Calculated properties

## Zr2Al3 (Fdd2)
r2SCAN+rVV10//rev-vdW-DF2 results
enthalpy of formation at 298 K (harmonic approximation): -0.580 eV/atom

## boron-doped wurtzite AlN (16.7% of cation sites), (0001) film at +3% biaxial strain, one quasi-random Al40B8N48 cell
PBEsol results
remark: the same calculation in r2SCAN+rVV10 missed its lab check
piezoelectric coupling coefficient k_t^2: 16.0 %

## amorphous Al2O3 with 7.2 OH per nm², reaction [C6H13S]* + Mo(CO)6 → [C6H13S]Mo(CO)5* + CO at a full inhibitor layer of hexanethiol (bound by HexSH + OH* → C6H13S* + H2O; 4.5 per nm²), 1.11 nm² cell, gas at 10 Pa
transition-state theory on optB88-vdW//r2SCAN+rVV10 results
remark: not checked against measurements; from a constrained structure, not a true saddle; one patch of a glass that a learned potential made; the slab has a lower form; with estimated vibrations
Arrhenius parameter E_a for the rate constant from the adsorbed state at 250 °C: 2.93 eV
log10(k/s⁻¹) from the adsorbed state at 250 °C: -16.0
log10 of the reverse rate constant in s⁻¹ at 250 °C: 1.4
log10 of the reaction probability per impingement at T = 250 °C: -27.5

## the gas-phase dissociative ionization e⁻ + SnHI3 → SnHI2 + I⁺ + 2 e⁻
B2GP-PLYP-D3(BJ)//ωB97X-D3(BJ) results
remark: not checked against measurements
reaction threshold energy from thermochemistry at 0 K: 12.77 eV

## the gas-phase reaction HfBr4 + HF → HfFBr3 + HBr
r2SCAN-D4//PBE0-D3(BJ) results
remark: not checked against measurements; the barrier from the reactants' complex may be much higher
single-step enthalpy of the transition state relative to separated reactants at 298 K: -8.1 kJ mol⁻¹

## a-GaZnO (Ga:Zn = 1:1), O atom (bonded to 2 Ga and 1 Zn; 2.59 Å from the defect) at interstitial H (charge -1; as H on metal; nearest metals Zn at 1.7 Å, Zn at 1.8 Å, Ga at 2.5 Å, Zn at 3.1 Å and Ga at 3.3 Å)
r2SCAN results
remark: not checked against measurements; a learned potential made the glass; usually not the lowest form at this charge; without the cell's charged background, about 0.2 eV higher per unit of positive charge; with the core hole its sign may differ
initial-state O 1s core-level binding energy shift relative to the O average in the defect-free film: -0.17 eV
initial-state ΔBE(O 1s) vs. the same atom without the defect: -0.39 eV

## CH3N(CH3)CHC(CH3)O on Ni-terminated δ-Ni2Si(100), indexed with b < a < c
rev-vdW-DF2 results
minimum bond length from adsorbed-species carbon to surface nickel: 2.03 Å
minimum bond length from adsorbed-species oxygen to surface silicon: 1.74 Å
minimum bond length from adsorbed-species nitrogen to surface nickel: 2.07 Å
d_max(C-C) within the adsorbate: 1.51 Å
length of the C–O bond in the adsorbed state: 1.40 Å
max. C-N bond length (adsorbate): 1.49 Å

## L12 Al3Sc (Pm-3m), manganese substituting for scandium (MnSc)
r2SCAN results
remark: not checked against measurements
relaxation volume: -6.4 Å³
site-projected magnetic moment at the solute, μ_solute: 3.5 μ_B
defect-induced change in total magnetic moment: 3.6 μ_B
dE_f/dε for biaxial strain in the (001) plane, tension positive: 60 meV/%
dE_f/dε (uniaxial stress ∥ [100], tensile ε > 0): 25 meV/%

## polar Pca2₁ ZrO2 with cation-site Nb and anion-site N fractions of 3.12% and 1.56% respectively, stress-free, one quasi-random Zr31NbO63N cell
r2SCAN+rVV10 results
remark: not checked against measurements
isotropic aggregate bulk modulus, (K_V + K_R)/2: 210 GPa
G_H: 109 GPa

## amorphous 2:1:1 indium-gallium-zinc oxide, O atom (bonded to 2 In and 1 Ga; 3.41 Å from the defect) at an O vacancy (charge +2; the missing O was bonded to 2 In and 1 Ga; nearest metals In at 2.2 Å, Ga at 2.9 Å, Zn at 3.2 Å, In at 3.4 Å and Ga at 3.8 Å)
LAK on r2SCAN geometries results
remark: such values missed their lab check; a learned potential made the glass
C_Q(¹⁷O): 4.28 MHz

## 4H-SiC (P63mc) with Bi on 2.78% of the C sites (1.3×10²¹ cm⁻³), periodic array of neutral dopants, site beside 4 Si (hexagonal), at the undoped r2SCAN lattice, a competing form, moved to the site beside 4 Si (quasi-cubic), site symmetry 3m
r2SCAN results
remark: not checked against measurements
energy above the ground-state defect configuration with 3m site symmetry: 0.07 eV
average Bi nearest-neighbor distance: 2.342 Å
smallest interatomic separation between Bi and its nearest neighbors (NN): 2.340 Å
length of the longest bond between bismuth and its nearest neighbours: 2.349 Å
distance of Bi from the ideal lattice position: 0.07 Å
spin magnetic moment per dopant atom: 0.19 μ_B

## diamond cubic Si, pair made of carbon at a substitutional site and chromium at an interstitial site (C_Si–Cr_i), charge 0, spin 2, about Cs symmetry, nucleus: Si with 3 Si at 2.31 to 2.36 Å and 1 Cr at 2.39 Å, 2.39 Å from the atom with the most spin
HSE06 results
remark: the isotropic part lacks core polarization
²⁹Si A-tensor principal component of least magnitude: 37.3 MHz
²⁹Si A-tensor principal component of second-largest magnitude: 39.8 MHz
largest-magnitude principal value of the ²⁹Si hyperfine tensor: 51.4 MHz

## CHNH(ads) → CNH(ads) + H(ads) on Si-terminated NiSi2(111)
harmonic transition-state theory on rev-vdW-DF2 results
remark: this method missed its lab check on barriers
log₁₀ of the forward rate constant k_f (s⁻¹) at 200 °C: 2.8
log₁₀ of the forward rate constant k_f (s⁻¹) at 300 °C: 4.6
log₁₀ of the forward rate constant k_f (s⁻¹) at 400 °C: 5.9
log10 of the reverse rate constant in s⁻¹ at 300 °C, per site at unit coverages: 9.0

## isolated neutral La–Os atom pair, lowest electronic state found, relative to the separate atoms
scalar-relativistic ωB97M-V results
remark: not checked against measurements
V(r = 0.4 Å): 8947.2 eV
V(r = 0.45 Å): 6222.6 eV
V(r = 0.5 Å): 4478.4 eV
V(r = 0.6 Å): 2464.1 eV
V(r = 0.7 Å): 1409.2 eV
V(r = 0.8 Å): 837.3 eV

## amorphous HfO2 with 6.7 OH/nm², reaction [C6H6N]* + Ru(tmm)(CO)3 → [C6H6N]Ru(tmm)(CO)2* + CO (Ru(tmm)(CO)3 = tricarbonyl(trimethylenemethane)ruthenium) at a full inhibitor layer of aniline (bound by aniline + OH* → C6H6N* + H2O; 4.2 per nm²), less one molecule per cell,, 1.19 nm² cell, gas at 10 Pa
transition-state theory on HSE06-D3(BJ)//r2SCAN+rVV10 results
remark: not checked against measurements; from a constrained structure, not a true saddle; one patch of a glass that a learned potential made; with estimated vibrations
log10(k/s⁻¹) from the adsorbed state at 250 °C: -10.6

## tetragonal BaTiO3, lanthanum substituting for titanium (LaTi)
DD-RSH-CAM results
remark: the perfect host is probably unstable at 0 K; this method missed its lab check on levels
E_ZPL (electron capture, initial charge 0): 3.33 eV
Franck–Condon relaxation energy on electron trapping by the 0 charge state: 1.33 eV
mean phonon energy ħω for electron capture at q = 0: 56 meV
lower limit of the Huang-Rhys parameter for electron capture at q = 0: 23.7
classical ΔE_b for nonradiative electron capture at charge 0: 0.75 eV
emission maximum assuming radiative electron capture by a center of charge 0: 1.99 eV

## glassy GeS2, reaction Ge-S + H2O → Ge-OH + H-S of one molecule with one Ge-S bond, at one 2.15 Å bond picked for a low transition state, with the attacked Ge bonded to 3 S, and the leaving S to 2 Ge at an angle of 105° to the bond
transition-state theory on r2SCAN+rVV10 results
remark: not checked against measurements; a learned potential made the glass; the attacked bond doesn't fully break; no tunnelling or back reaction
log10 of the frequency factor in s⁻¹ at 900 °C, zero-point term included: 13.4

## the reaction SiHCl* → SiH* + Cl* on Ru/Si-terminated CsCl-type RuSi(110)
optB88-vdW//rev-vdW-DF2 results
remark: the same calculation in rev-vdW-DF2 missed its lab check; the saddle has no imaginary mode on a rigid slab; the top lies below the separated reactants or products
activation energy from the adsorbed reactant: 0.60 eV

## SiFI3* → SiFI2* + I* on the Si-terminated (10-11) surface of hexagonal MoSi2
harmonic transition-state theory on RPBE//rev-vdW-DF2 results
remark: the reactant is unbound in this method, so this means little
log₁₀ of the forward rate constant k_f (s⁻¹) at 200 °C: 5.9
log₁₀ of the forward rate constant k_f (s⁻¹) at 300 °C: 7.1
log₁₀ of the forward rate constant k_f (s⁻¹) at 400 °C: 7.9

## bare Cu(111), ordered monolayer of the phosphonic acid C6H2F5O3P (R-PO(OH)2 → RPO3H* + ½ H2, R = pentafluorophenyl)
optB88-vdW on rev-vdW-DF2 geometries results
remark: not checked against measurements; a small difference, which magnifies errors
energy change per molecule added on taking the packing density from 2.60 to 3.04 per nm² (negative if energy is released): -4.0 eV
energy change per molecule added on taking the packing density from 3.04 to 3.64 per nm² (negative if energy is released): -2.4 eV

## gaseous SnCl4, name: tin tetrachloride
ωB97M-V without VV10//ωB97X-D3(BJ) results
μ: 0.01 D

## Co(CH3CH(CH2)NC(CH3)NCH(CH3)CH3)(iPr-amd) adsorbed on Co/Si-terminated CoSi(100), iPr-amd: N,N'-diisopropylacetamidinate
RPBE//rev-vdW-DF2 results
remark: the same calculation in rev-vdW-DF2 missed its lab check
formation energy relative to Co(s), CH4(g), NH3(g) and H2(g): 18.35 eV

## wurtzite AlN with 25% Zn and 25% Ge on the cation sublattice, stress-free, one quasi-random Al24Zn12Ge12N48 cell
r2SCAN+rVV10 results
remark: this method missed its lab check
in-plane optical dielectric constant (perpendicular to c): 4.97
ε∞ (E ∥ c): 5.16

## the reaction Ru(C2H5)Cl3* → RuCl3* + C2H5* on Ru(0001)
optB88-vdW//rev-vdW-DF2 results
remark: the same calculation in rev-vdW-DF2 missed its lab check; further bonds break past the saddle
activation energy from the adsorbed reactant: 0.57 eV

## amorphous In-Ga-Zn oxide (In:Ga:Zn = 2:1:2), O atom (of a hydroxyl; neighbours In at 2.16 Å (which has 6 O), In at 2.31 Å (6 O); H at 0.969 Å; 0.97 Å from the defect) at interstitial H (charge +1; as a hydroxyl; nearest metals In at 2.6 Å, In at 2.7 Å, Zn at 2.7 Å, Zn at 2.8 Å and Zn at 3.0 Å), 1 eV broadening, energy scale calibrated to ZnO's measured peak
r2SCAN with half a core hole results
remark: not checked against measurements; a learned potential made the glass
σ_peak (O K-edge absorption, 1st of 3 peaks): 1.19 Mb
O K-edge absorption cross section at the 2nd of 3 peaks: 1.00 Mb
O K-edge absorption cross section at the 3rd of 3 peaks: 0.80 Mb

## S at a Σ = 19 (116)[1-10] symmetric tilt GB in body-centred cubic Mo, one solute atom per 0.61 nm²
RPBE results
remark: only its sign in r2SCAN was checked against measurements
Rice-Wang change in cleavage work per impurity atom (negative when embrittling), impurity at its minimum-energy site on either cleaved surface: -1.67 eV

## monoclinic ZrO2 (P21/c), La on Zr's site, charge 0, spin 1/2, about C1 symmetry
DD-PBE0 on HSE06 geometries results
remark: a lower, rearranged state exists
total net spin on lanthanum atoms: 0.02 electrons
total net spin on oxygen atoms: 1.01 electrons
total net spin on zirconium atoms: -0.03 electrons

## F on O's site in amorphous In-Ga-Zn oxide (In:Ga:Zn = 1:3:2), at an O site originally bonded to Ga at 1.86 Å, Ga at 1.87 Å, Ga at 2.19 Å, In at 2.30 Å
r2SCAN results
remark: a learned potential made the glass; not checked against measurements; one site in one model
O-vacancy filling reaction energy vs. ½F2 (q_empty = 0, q_filled = +1, E_F at CBM, favorable below zero): -4.31 eV
O-vacancy filling reaction energy vs. ½F2 (q_empty = +2, q_filled = +1, E_F at CBM, favorable below zero): -4.34 eV

## bare W(110) versus amorphous Si3N4 with 4.3 NH2 and 4.3 NH per nm², initial uptake of HfCl4 after the inhibitor 1,2,4-triazole (100 Pa; a full layer wherever it stays), precursor at 10 Pa
transition-state theory on rev-vdW-DF2//r2SCAN+rVV10 (no better than guessing on published processes) results
remark: this method missed its lab check on sticking probabilities; first steps on ideal surfaces, not a film's selectivity; one patch of a glass that a learned potential made; the limits are for a further step that takes 1 s or no time; the slab has a lower form; this approach missed its lab check on selectivity; uptake on Si3N4 may be too high; uptake on W(110) may be too high
log10 uptake-rate ratio, W(110) over Si3N4, at 350 °C (lower bound): -3.1
upper estimate of log10 of the uptake rate on W(110) relative to Si3N4 at 350 °C: 0.0

## amorphous 1:1:2 indium-gallium-zinc oxide, O atom (bonded to 1 Ga and 2 Zn; to 2 Ga and 1 Zn without the defect; 3.24 Å from the defect) at an O vacancy (charge +2; the missing O was bonded to 1 In, 1 Ga and 2 Zn; nearest metals Zn at 2.4 Å, In at 2.5 Å, Zn at 2.7 Å, Zn at 2.9 Å and Ga at 3.0 Å)
r2SCAN results
remark: not checked against measurements; a learned potential made the glass; includes a lasting rearrangement of the glass; without the cell's charged background, about 0.2 eV higher per unit of positive charge; with the core hole its sign may differ
initial-state O 1s core-level binding energy shift relative to the O average in the defect-free film: 0.50 eV
initial-state ΔBE(O 1s) vs. the same atom without the defect: 0.65 eV

## amorphous SiO2 with 4.1 OH/nm², reaction O-H* + MoO2Cl2 → O-MoO2Cl* + HCl at a full inhibitor layer of butyltrihydroxysilane (bound by Si(nBu)(OH)3 + H* → SiC4H11O2* + H2O; 2.8 per nm²), less one molecule per cell,, 1.45 nm² cell, gas at 10 Pa
transition-state theory on r2SCAN+rVV10 results
remark: not checked against measurements; one patch of a glass that a learned potential made; the slab has a lower form; with estimated vibrations
Arrhenius parameter E_a for the rate constant from the adsorbed state at 400 °C: 0.49 eV
log10 of the forward prefactor in s⁻¹ at 400 °C, with the adsorbed state as the initial state: 13.2
log10(k/s⁻¹) from the adsorbed state at 400 °C: 9.6
log10 of the reverse rate constant in s⁻¹ at 400 °C: 9.7
E_a for desorption of the gaseous product (Arrhenius, 400 °C): 0.46 eV
log10 of the pre-exponential factor for product desorption in s⁻¹ at 400 °C: 16.3

## isolated neutral As–Sr atom pair, lowest electronic state found, relative to the separate atoms
scalar-relativistic r2SCAN results
remark: not checked against measurements
V(r = 1.3 Å): 47.73 eV
V(r = 1.4 Å): 32.00 eV
V(r = 1.5 Å): 21.52 eV
V(r = 1.6 Å): 14.50 eV
V(r = 1.8 Å): 6.081 eV
V(r = 2 Å): 1.869 eV